First-principles data

Cl2 Cs1 O2 V1(110) surface (Pnma) by r²SCAN+rVV10 -> surface energy γ 0.20 J/m2
Os3 Si2 Ti1(10-12) surface (P-3m1) by r²SCAN -> surface energy γ 2.32 J/m2
Si5C5H2(01-11) surface (P3m1) by r²SCAN+rVV10 (remark: may be polar) -> surface energy γ 3.12 J/m2
Ca24 O32 Pt1 Sn3(210) surface (Pm-3m) by r²SCAN -> surface energy γ 1.28 J/m2
Fe1 Mn1 Si1(20-21) surface (P-62m) by r²SCAN -> surface energy γ 2.10 J/m2
Ta3NbAs4 (Pmm2), (102) surface by r²SCAN -> surface energy γ 2.14 J/m2
Bi1 Cu2 O4(211) surface (I41/a) by r²SCAN+U+rVV10 -> surface energy γ 1.11 J/m2
Al16 Sb19(02-21) surface (R3) by r²SCAN+rVV10 (remark: may be polar) -> surface energy γ 0.84 J/m2
Ta2 Te1 W1(001) surface (P4/nmm) by r²SCAN+rVV10 -> surface energy γ 0.29 J/m2
W2C (P-31m), (10-10) surface by r²SCAN -> surface energy γ 3.16 J/m2
Ca3MoO6 (R-3), (12-32) surface by r²SCAN -> surface energy γ 1.04 J/m2
NbRe2N2 (P63/mmc), (0001) surface by r²SCAN -> surface energy γ 2.39 J/m2
I8 In2 Pd1(31-1) surface (C2/m) by r²SCAN+rVV10 (remark: perhaps lowered by a distortion) -> surface energy γ 0.12 J/m2
Ge2 Mg1 Te2(10-11) surface (P-3m1) by r²SCAN+rVV10 -> surface energy γ 0.54 J/m2
As2 Ir1(100) surface (P2/c) by r²SCAN (remark: may be polar) -> surface energy γ 1.47 J/m2
Au(211) surface (Im-3m) by r²SCAN -> surface energy γ 0.86 J/m2; vs observed: Au (fcc, Fm-3m): mean surface energy = 1.4 J/m² (solid surface tension)